Computed values

CoNiV$_2$Sb$_4$ in P$\bar{3}$m1 (+1.5% equibiaxial strain in (0001)) was studied in HSE06, where its computed band gap equals 0.00 eV.
Within r2SCAN, Ni$_3$Au in P6$_3$/mmc (using the Ni$_3$In cell parameters) is found to have a computed band gap of 0.00 eV.